Crystal	Space group	experiment	Method	Computed electronic band gap [eV]
ThS2	P-3m1	-	r2SCAN+D4	3.17
Ag₂Hg₄Ni₃F₃₀	R3̄, rhombohedral	-	r2SCAN+rVV10	1.56
SrGaSbO	P6₃mc, hexagonal	-	HSE	1.68
Ru₄GaAl₄Ge	Pmma, orthorhombic	-	r²SCAN	0.00
barium oxide	P6̄m2, hexagonal	BaO (Fm-3m): band gap 4.2 eV (single crystal)	r2SCAN+rVV10	2.53
LiYMgB₂N₄	P2/m, monoclinic	-	DD-r2SCANH with spin-orbit coupling	4.94
HgSn₁₅S₁₆	Cmc2₁, orthorhombic	-	HSE	1.36
LaAg₂AlS₄	I222, orthorhombic	-	HSE	1.15